Calculated properties

r2SCAN gives ZrWS<sub>2</sub>Te<sub>2</sub> in P3m1, #156 (at 6 GPa) a density of states within about 0.2 eV of the Fermi level of 0.392 states/eV per atom. PBEsol predicts that Mg<sub>2</sub>Pd<sub>3</sub>Sn in P-3m1, #164 has a formation energy of -0.71 eV per atom.